Calculations on the aqueous cleavage of the Si-H bond of Si(OSiH3)(SiH3)(OH)-H (a cluster model of silicon with oxygen) by water (neat H₂O, associative path, 3 added explicit H₂O) with LC-ωPBE-D3(BJ)/SMD//B3LYP-D4 (remark: this method missed its lab check) yield a complexation free energy at 25 °C (reactant complex minus separated reactants) of 13.9 kJ mol⁻¹, a free energy of activation from the separated reactants to the first transition state at 25 °C (Si–O bond formation with 2 hydrogen transfers) of 82.1 kJ mol⁻¹, a free energy ΔG of the reaction intermediate referenced to infinitely separated reactants (adduct, 25 °C) of 81.3 kJ mol⁻¹, a free energy of the second transition state (Si–H bond breaking and hydrogen transfer) with respect to the isolated reactants at 25 °C of 94.0 kJ mol⁻¹ and a Gibbs free energy of the product complex relative to the separated reactants at 25 °C of -72.7 kJ mol⁻¹.